With r2SCAN, we obtain for Cl substituting for O in RuO3 (P6322) (1 in 18) a lattice constant a of 4.784 Å, a lattice constant c of 4.376 Å, a mean distance from the doped site to its 2 nearest neighbours of 2.313 Å and a change in volume per atom of 4.169 %.
Calculations on a (112̄0) surface slab of LiSn₃BiTe₅ (roughly 9 angstroms thick, using the ordered phase's crystallographic axes) with HSE06 yield a calculated band gap of 0.90 eV.
With r2SCAN, we obtain for Rb2Cu2HfTe4 (C2/m) a shortest distance between two atoms of 2.638 Å.
With TASK, we obtain for the (100) surface of KNa2P (Pmmn) (9.8 Å film) an electron affinity of 1.00 eV.
With GAM, we obtain for Ti₄Ir₃ (R3̄, No. 148) a density of states within about 0.4 eV of the Fermi level of 1.039 states/eV per atom.
Calculations on neutral Rh on the Sb site (Rh_Sb) in Ba₆RhSb₂ (P31m, No. 157) (27 atoms/cell) with HSE12s yield a density of states within about 0.4 eV of the Fermi level of 0.684 states/eV per atom.
Calculations on a neutral Lu vacancy (V_Lu) in LuIr₃B₂ (P6/mmm, No. 191) (relative to the pure elements, supercell of 36 atoms) with PET-OMAD-S (machine-learned potential) yield a formation energy of 3.73 eV.
Calculations on the (110) surface of Y5PdAl4 (P4/mmm) (7.5 Å film) with r2SCAN+SOC (remark: doubtful: it includes the strain energy of another functional's geometry) yield a surface energy of 1.24 J/m².
Calculations on In₂GaTe₂Se (I4mm, No. 107) with v2-sregTM yield a density of states within about 0.2 eV of the Fermi level of 0.462 states/eV per atom.
Calculations on Hf5Ge3 (P63/mcm) with HSE12 yield a density of states within about 0.4 eV of the Fermi level of 0.332 states/eV per atom.
With HSE06, we obtain for a (100)-oriented surface of orthorhombic AgInS₂ (slab thickness = 10.5 Å) a surface energy of 0.40 J/m².
With PET-OMat-S (machine-learned potential), we obtain for a (001)-oriented surface of Zr₂N (I4₁/amd, No. 141) (slab thickness = 11.9 Å) a surface energy of 1.59 J/m².
With PBEsol, we obtain for ordered Mg₀.₅Cd₀.₂₅Zn₀.₂₅Te (Cm, No. 8) a density of 4.750 g/cm³, a mean distance to the nearest neighbour of 2.713 Å, a lattice constant a of 16.66 Å, a lattice constant b of 4.487 Å, a lattice constant c of 7.785 Å and a β of the conventional cell of 117.7 °.
Calculations on a neutral Ni-on-La antisite in MgLa2Ni4Ge3 (P-4m2) (30-atom cell, from the pure elements) with r2SCAN+rVV10 yield a formation energy of 4.23 eV.
Calculations on a (010)-oriented surface of SrTaF₇ (P2₁/m, No. 11) (slab thickness = 3.6 Å) with PET-MAD-S 1.6+D3(BJ) (machine-learned potential) yield a surface energy of 0.48 J/m².
Calculations on a two-dimensional (2D) nanosheet of ZnMoF₆ (C2/m, No. 12) (N = 2 layers) with HSE03 yield an electron affinity of 5.70 eV.
Calculations on AlCu3 (Pmmn) with r2SCAN yield a lattice constant a of 4.193 Å, a lattice constant b of 5.125 Å, a lattice constant c of 4.488 Å, a density of 7.493 g/cm³, a mean distance to the nearest neighbour of 2.558 Å and a mean distance from Al to its 12 nearest neighbours of 2.575 Å.
With HSE06, we obtain for AgCuAl2Te4 (I-42m) a volume of 29.1 Å³ per atom.
Calculations on a substitutional Ge impurity at the Sn site (Ge_Sn) (site 1 of 3) in Sn₂OF₅ (C2/m, No. 12) (x_Ge = 12.5%) with HSE06 yield a lattice constant a of 9.161 Å, a lattice constant b of 6.556 Å, a lattice constant c of 8.509 Å, a mean distance from the doped site to its 6 nearest neighbours of 1.862 Å and a change in volume per atom of -2.624 %.
With r2SCAN+SOC, we obtain for a (110)-oriented surface of Cu₈Sb (I4/mmm, No. 139) (slab thickness = 11.0 Å) a surface energy of 1.79 J/m².
With PBEsol+DMFT, we obtain for Co₃CSn (R3̄m, No. 166) a largest lasting moment of a d shell in the paramagnet of 0.311 μB, a largest instantaneous moment of a d shell of 1.431 μB and a mass enhancement of the quasiparticles of 1.571.
With r2SCAN+rVV10+SOC, we obtain for a neutral As vacancy (V_As) in LaRhAsO (P4/nmm, No. 129) (32 atoms/cell) a density of states within about 0.4 eV of the Fermi level of 0.342 states/eV per atom.
Calculations on Eu2CN2Cl2 (C2/m) with PET-OMat-S (machine-learned potential) yield a formation energy of -1.66 eV per atom.
With PBEsol, we obtain for Zr₄GaSi (P4/mcc, No. 124) a volume of 19.3 Å³ per atom.
Calculations on a (001)-oriented surface of Ni₃Si₄ (C2/m, No. 12) (slab thickness = 9.0 Å) with PBEsol yield a surface energy of 1.77 J/m².
Calculations on a neutral Sc interstitial (Scᵢ) in Sc₄InN₃ (P6₃/mmc, No. 194) (48 atoms/cell) with HSE06 yield a density of states within about 0.4 eV of the Fermi level of 0.240 states/eV per atom.
Calculations on RuCo₂PtAl₄ (R3̄m, No. 166) with HSE06 yield a density of states within about 0.4 eV of the Fermi level of 0.306 states/eV per atom.
Calculations on Ag2Cr2SnS6 (C2/m) with r2SCAN yield a volume of 22.3 Å³ per atom.
With r2SCAN, we obtain for Ru substituting for Co in BaCoGa6 (P4/mmm) (1 in 4) a substitution energy of -0.35 eV.
Calculations on Zr3Fe (Cmcm) with vdW-DF2 yield a density of states within about 0.4 eV of the Fermi level of 1.281 states/eV per atom.
With r2SCAN, we obtain for a (110)-oriented surface of ordered Hf₀.₅Ti₀.₅Se₂ (Imma, No. 74) (slab thickness = 12.9 Å) a calculated smallest direct gap of 0.225 eV.
With HSE06, we obtain for a neutral Pd vacancy (V_Pd) in Pd₂Ge (I4/mmm, No. 139) (24 atoms/cell) a density of states within about 0.4 eV of the Fermi level of 0.303 states/eV per atom.